DFT results

Crystal  Symmetry  System  Functional  Result
α-tellurium dioxide  P4$_{1}$2$_{1}$2  substitutional gallium impurity at the tellurium site ($\mathrm{Ga_{Te}}$)  the study of a defect (r2SCAN, against HSE06's band edges)  defect formation enthalpy at mid-gap E$_{F}$ under the growth conditions most favourable to the defect 1.38 eV
orthorhombic Sn(SCN)F  Pnma  lithium in an interstitial position ($\mathrm{Li_{i}}$)  the study of a defect (r2SCAN+rVV10, against HSE06's band edges, with one trapped carrier's self-interaction removed)  defect formation enthalpy at mid-gap E$_{F}$ under the growth conditions most favourable to the defect 1.85 eV; interstitial formation energy at mid-gap (elemental reference) -1.34 eV